Simulation summary

When an atomically thin sheet of ordered GaSe₀.₅S₀.₅ is calculated with DFT-PBE, the effective mass of electrons is 0.19 mₑ.
We ran DFT (LDA) on an atomically thin sheet of Sb₂Ge₃O₉ (uniaxial strain of +0.5% in the sheet plane, transverse to the shortest primitive vector) and found that its effective mass of electrons is 5.55 mₑ.
When orthorhombic HfGeTi₂O₈ (Pmm2, no. 25) ((001)-plane biaxial strain: -3%) is calculated with rev-vdW-DF2 (remark: doubtful), the effective mass of electrons is 3.88 mₑ.
When orthorhombic H₂SeO₄ (P2₁2₁2₁, no. 19) ([010] axis strained uniaxially by -0.5%) is calculated with DFT (LDA), the effective mass of electrons is 0.61 mₑ.
We ran DFT (LDA) on rhombohedral ScInO₃ (R3c, no. 161) and found that its effective mass of electrons is 0.39 mₑ.
When monoclinic PbSe₂O₅ (lead diselenite) (P2₁/c, no. 14) (-1.5% axial strain along [010] at fixed cross-section) is calculated with DFT-r2SCAN, the effective mass of electrons is 1.65 mₑ.
We ran DFT-PBEsol on tetragonal ordered Rb₀.₅K₀.₅NbO₃ (P4/mmm, no. 123) ([001] axis strained uniaxially by -1.6%) and found that its effective mass of electrons is 0.38 mₑ.
We ran LAK on cubic Zr₃GeO₈ (P4̄3m, no. 215) and found that its effective mass of electrons is 2.46 mₑ.
When rhombohedral ordered Mg₀.₅Cd₀.₅Te (R3m, no. 160) (+1.5% biaxial strain in (0001), no Poisson relaxation) is calculated with DFT-PBE, the effective mass of electrons is 0.11 mₑ.
We ran DFT-PBEsol on monoclinic ordered LiCl₀.₇₅Br₀.₂₅ (C2/m, no. 12) (+2.4% biaxial strain in (010), no Poisson relaxation) and found that its effective mass of electrons is 0.44 mₑ.
We ran RPBE on tetragonal Ca₂AlTaO₆ (I4/m, no. 87) (at p = 12 GPa) and found that its effective mass of electrons is 1.26 mₑ.
We ran r²SCAN+rVV10 on hexagonal BN (boron nitride) (P6̄m2, no. 187) ((0001)-plane biaxial strain: +4.5%) (remark: doubtful) and found that its effective mass of electrons is 0.80 mₑ.
We ran DFT-r2SCAN on orthorhombic TaNbO₅ (Pmc2₁, no. 26) ([100] axis strained uniaxially by -1.5%) (remark: doubtful) and found that its effective mass of electrons is 0.72 mₑ.
When trigonal BaAlSiH (P3m1, no. 156) ((0001)-plane biaxial strain: -1%) is calculated with DFT (LDA), the effective mass of electrons is 0.25 mₑ.
We ran DFT-PBE on triclinic Na₄SnO₄ (sodium orthostannate) (P1̄, no. 2) (+2% axial strain along [001] at fixed cross-section) and found that its effective mass of electrons is 0.38 mₑ.
When Sn4S7Se (R3m) is calculated with DFT-PBE, the effective mass of electrons is 0.43 mₑ.
When tetragonal CSiO₄ (I4₁md, no. 109) ([110] axis strained uniaxially by -1.2%) is calculated with DFT-r2SCAN, the effective mass of electrons is 0.49 mₑ.
We ran DFT-r2SCAN on MgZn2O3 (Cm) (+1.2% biaxial strain in the (100) plane) and found that its effective mass of electrons is 0.26 mₑ.
When trigonal ordered WSe₁.₅Te₀.₅ (P3̄m1, no. 164) is calculated with vdW-DF-C09 (remark: doubtful), the effective mass of electrons is 0.53 mₑ.
We ran WC on vacancy-ordered double perovskite caesium hexachloroplatinate (Fm3̄m, no. 225) ([111] axis strained uniaxially by +1%) and found that its effective mass of electrons is 0.89 mₑ.
When Zn4TeSSe2 (P3m1) (+1% biaxial strain in the (0001) plane) is calculated with DFT (LDA), the effective mass of electrons is 0.11 mₑ.
When orthorhombic PAsO₄ (Pnma, no. 62) is calculated with GLLB-SC, the effective mass of electrons is 1.28 mₑ.
When orthorhombic CaZrO₂Se (Amm2, no. 38) is calculated with DFT-PBE, the effective mass of electrons is 0.46 mₑ.
When Sr2HfZrO6 (C2/m) is calculated with DFT-PBEsol, the effective mass of electrons is 0.60 mₑ.
We ran rVV10 on trigonal elemental selenium (P3₁21, no. 152) (+3% biaxial strain in (0001), no Poisson relaxation) and found that its effective mass of electrons is 0.16 mₑ.
We ran PBE+D3(BJ) on orthorhombic ordered Mo₀.₇₅W₀.₂₅Se₂ (Imm2, no. 44) (remark: doubtful) and found that its effective mass of electrons is 0.51 mₑ.
We ran DFT-PBEsol on α-chromic oxide and found that its effective mass of electrons is 2.14 mₑ.
We ran DFT-PBE on orthorhombic LaAlLu₂O₆ (Amm2, no. 38) and found that its effective mass of electrons is 0.52 mₑ.
When HfF2I2 (Cmmm) (at 1 GPa) is calculated with DFT (LDA), the effective mass of electrons is 1.08 mₑ.
When LiGaNCl (R3m) is calculated with PBE+D3(BJ), the effective mass of electrons is 0.24 mₑ.
We ran GFN1-xTB (tight binding) on rhombohedral B₆N₅P (R32, no. 155) and found that its effective mass of electrons is 0.97 mₑ.
When orthorhombic SiO₂ (silicon(IV) oxide) (Pccn, no. 56) is calculated with DFT-PBEsol, the effective mass of electrons is 0.51 mₑ. In the lab, SiO2 (amorphous) shows an electron mass of 0.5 m_e (film, tunnelling effective mass, thermally grown thin oxide, Fowler-Nordheim tunnelling).